Computed values

[r2SCAN] Ag2Zr(SeO3)2F2 (space group Cmce), (010) surface, ending in AgO over Se, from the bulk band edges: ionization potential = 5.1 eV
[HSE06] NaInS2(01-12) (space group No. 166), outermost layer S, subsurface NaIn, from the bulk band edges: ionization potential = 7.2 eV
[r2SCAN+rVV10] AgCr2Te4(110) (space group No. 227), outermost layer half a plane of Te, subsurface Cr and, on the other side, outermost layer half a plane of Te, subsurface AgCrTe2: mean surface energy = 0.76 J/m², mean tensile surface stress averaged over directions = 0.1 N/m
[r2SCAN with HSE06 band edges] CaFe2O4-type BaLa2O4, potassium dopant on a barium site (K_Ba), under the most favorable growth conditions for the defect (remark: further charges may be stable): formation energy with Fermi level in mid gap = -0.47 eV
[r2SCAN] La2MnPt3Si4(100) (space group No. 115), outermost layer LaMnPtSi2, subsurface LaPt2Si2 and, on the other side, outermost layer LaPt2Si2, subsurface LaMnPtSi2: mean surface energy = 1.45 J/m², mean tensile surface stress averaged over directions = 2.0 N/m
[r2SCAN with HSE06 band edges] Zn4P6N12S (space group No. 217), aluminum dopant on a zinc site (Al_Zn), in equilibrium with the competing phases the host would decompose into: formation energy with Fermi level at valence band top (charge +1) = -2.77 eV, formation energy with Fermi level at valence band top (charge 0) = 2.20 eV, formation energy with Fermi level at valence band top (charge -1) = 7.25 eV
[r2SCAN+rVV10] Cd2TeSe (space group P-4m2), (112) surface, ending in Cd over CdTeSe: tensile surface stress averaged over directions = 0.3 N/m
[r2SCAN on a learned potential's paths] C54 RuAl2, diffusion of interstitial aluminum, path: the easiest (remark: The barrier in all three directions came out 0.06 eV below that of the easiest path, which can't be so. The two calculations differ in their size corrections or in the hops that they took to DFT, and both are that unsure): migration barrier = 0.48 eV
[HSE06] wurtzite GaN (space group P63mc), interstitial Ti: transition level above valence band (+4/+3) = 0.77 eV, transition level below conduction band (+4/+3) = 2.43 eV, transition level above valence band (+3/+2) = 1.79 eV, transition level below conduction band (+3/+2) = 1.41 eV
[r2SCAN] Ni3Pt(001) (space group No. 123), outermost layer Pt, subsurface Ni: work function = 5.5 eV
[r2SCAN+rVV10] Cu2CdSnTe3S (space group Cm), (010) surface, ending in CdSnTeS over Cu: work function = 5.1 eV
[HSE06 on a learned potential's paths] chalcopyrite copper aluminium disulphide, Va_Cu migration, ion charge: 1, path: the easiest: migration barrier = 0.86 eV
[r2SCAN+rVV10 with HSE06 band edges] BaB2Se4 (space group No. 66), bromine dopant on a selenium site (Br_Se), 8l Wyckoff site, x = 0.25, y = 0.89, z = 0: transition level above valence band (+1/0) = 1.99 eV, transition level below conduction band (+1/0) = 0.55 eV
[r2SCAN] Zr8Si(110) (space group No. 139), outermost layer 2 Zr, subsurface Zr: work function = 4.1 eV
[HSE06] chalcopyrite copper gallium ditelluride (space group No. 122), tellurium self-interstitial (Te_i): transition level above valence band (+1/0) = 0.09 eV, transition level below conduction band (+1/0) = 1.30 eV, transition level above valence band (0/-1) = 1.20 eV, transition level below conduction band (0/-1) = 0.20 eV
[HSE06] ZnV0.5Al1.5O4 (space group No. 141), disordered solid solution: theoretical band gap = 3.1 eV
[r2SCAN+rVV10 with HSE06 band edges] MgHg2S3 (space group No. 44), vacant sulfur site (Va_S), 4d position, fractional coordinates 0, 0.16, 0.25, optimal growth conditions for forming this defect: formation energy with Fermi level at valence band top (charge +2) = -0.39 eV, formation energy with Fermi level at valence band top (charge 0) = 1.44 eV, formation energy with Fermi level at valence band top (charge -1) = 3.21 eV, formation energy with Fermi level at valence band top (charge -2) = 4.83 eV
[HSE06] Cu2MgSiTe3S (space group Cm), Cu vacancy: transition level above valence band (0/-1) = 0.06 eV, transition level below conduction band (0/-1) = 1.66 eV
[PBE0] zirconium(IV) silicate (space group No. 141), phosphorus–vacancy defect pair (P_Si–Va_Si) (remark: the host may rearrange around P_Si–v_Si(+2); P_Si–v_Si(+1) can rearrange into a lower defect; the host may rearrange around P_Si–v_Si(+1); P_Si–v_Si can rearrange into a lower defect; a lower state of P_Si–v_Si(+2) may be missing): transition level above valence band (+2/+1) = 1.74 eV
[r2SCAN] BaPd5 (space group P6/mmm), (0001) surface, ending in half a plane of BaPd2 over 3 Pd: work function = 3.3 eV
[r2SCAN+rVV10] BaAu2Bi4 (space group No. 65): nearest neighbours (Au–Au) = 2.71 Å, nearest neighbours (Au–Bi) = 2.95 Å, nearest neighbours (Ba–Au) = 3.58 Å
[r2SCAN+rVV10 with HSE06 band edges] Ba2TiS4 (space group P21/m), Ta on Ti's site (remark: further charges may be stable): transition level above valence band (+1/0) = 2.69 eV, transition level below conduction band (+1/0) = 0.61 eV
[r2SCAN+rVV10] C7H8CuIN2O (space group P-1), (01-1) surface, ending in H (out of OH2) over OH (out of OH2) and CH: outer atoms move out from slab middle (H) = 0.12 Å
[r2SCAN+rVV10 with HSE06 band edges] MgCdZn2Te4 (space group I-42m), In on Cd's site: unpaired electrons (charge +1) = 0.00, unpaired electrons (charge 0) = 1, unpaired electrons (charge -1) = 0.00